Simulation summary

Crystal  Symmetry  Case  Method  Result  measured
Rh8Cu3Sn6  C2/m  no spin  r²SCAN  density 10.49 g/cm³; cohesive energy 4.72 eV/atom; states at Fermi level 0.328 per eV per atom  -
LuSc$_4$N$_5$  R-3m  -  r²SCAN  density 6.00 g/cm³; energy above competing phases 15 meV/atom; cohesive energy 6.58 eV/atom  -
Ba$_3$AsO  Pnma  -  r²SCAN+rVV10  density 5.67 g/cm³; cohesive energy 4.26 eV/atom; states at Fermi level 0.707 per eV per atom  -
La$_3$CuGeSe$_7$  P6$_3$  -  r²SCAN  density 5.89 g/cm³; energy above competing phases -46 meV/atom; cohesive energy 4.74 eV/atom  -
YCI  C2/m  -  r²SCAN+rVV10  density 5.14 g/cm³; energy above competing phases -20 meV/atom; cohesive energy 5.56 eV/atom; states at Fermi level 0.33 per eV per atom  -
InHf3N2  P63/mmc  no spin  r²SCAN  density 12.53 g/cm³; cohesive energy 6.55 eV/atom; states at Fermi level 0.391 per eV per atom  -
TiBe  Pm-3m  -  r²SCAN  density 3.76 g/cm³; energy above competing phases 27 meV/atom; cohesive energy 4.40 eV/atom; states at Fermi level 0.24 per eV per atom  -
hafnium(IV) sulfide  P6$_3$/mmc  -  r²SCAN+rVV10  density 6.02 g/cm³; energy above competing phases 244 meV/atom; cohesive energy 5.84 eV/atom  HfS2 (P-3m1): density 6.03 g/cm³
BaMg$_2$Ag$_3$  I4/mmm  -  r²SCAN  density 5.33 g/cm³; energy above competing phases 143 meV/atom; cohesive energy 2.44 eV/atom; states at Fermi level 0.52 per eV per atom  -
LaPdAs  P6$_3$/mmc  -  r²SCAN  density 7.91 g/cm³; energy above competing phases -51 meV/atom; cohesive energy 5.03 eV/atom; states at Fermi level 0.12 per eV per atom  -
Ba2CuHgO4  P4/mmm  -  r²SCAN  density 6.88 g/cm³; energy above competing phases -6 meV/atom; cohesive energy 4.30 eV/atom  -
PtInCl$_7$  C222  -  r²SCAN+rVV10  density 3.59 g/cm³; energy above competing phases 18 meV/atom; cohesive energy 2.98 eV/atom  -